First-principles data

| Compound | Space group | System | Theory | Remark | Result | measured |
|---|---|---|---|---|---|---|
| C4H6N4O3S2 | P-1 | - | r2SCAN+D4 | doubtful | harmonic average of the effective mass of holes over crystal directions 6.125 m₀ | - |
| NaNbS3 | Amm2 | - | r2SCAN | - | harmonic average of the effective mass of holes over crystal directions 0.587 m₀ | - |
| barium aluminum oxide (BaAl2O4) | P6_322 | -1.2% uniaxial strain along [0001] | AK13 | doubtful | harmonic average of the effective mass of holes over crystal directions 3.288 m₀ | - |
| calcium selenate (CaSeO4) | I4_1/a | on the lattice of CaMoO4 | SCAN | doubtful | harmonic average of the effective mass of holes over crystal directions 6.151 m₀ | - |
| silver aluminium diselenide (AgAlSe2) | Pna2_1 | on the lattice of AgAlS2 | r2SCAN | doubtful: a control may not isolate what it is meant to, or may not be quite as described | harmonic average of the effective mass of holes over crystal directions 1.173 m₀ | - |
| Mg5HgS4Se2 | P3m1 | - | r2SCAN | - | harmonic average of the effective mass of holes over crystal directions 0.526 m₀ | - |
| Mg4CdHgSn2Se8 | Pm | - | PBEsol | doubtful | harmonic average of the effective mass of holes over crystal directions 0.793 m₀ | - |
| Ag2CuPS4 | I-42m | - | r2SCAN | - | harmonic average of the effective mass of holes over crystal directions 1.128 m₀; median ħω of optical transitions 4.996 eV | - |
| cadmium manganese telluride (CdMnTe2) | Cm | -1% biaxial strain in the (001) plane | PBEsol | doubtful | harmonic average of the effective mass of holes over crystal directions 0.336 m₀ | - |
| C18H10Cl2O2S2 | P2_1/c | - | LDA | - | harmonic average of the effective mass of holes over crystal directions 1.763 m₀ | - |
| 9R-zinc monosulfide | - | - | rVV10 | - | harmonic average of the effective mass of holes over crystal directions 0.418 m₀ | ZnS (phase not stated): hole mass 0.58 m_e (300 K, zincblende and wurtzite not distinguished) |
| InAl3As2P2 | Pm | on the lattice of GaAl3As2P2 | PBEsol | doubtful | harmonic average of the effective mass of holes over crystal directions 0.270 m₀ | - |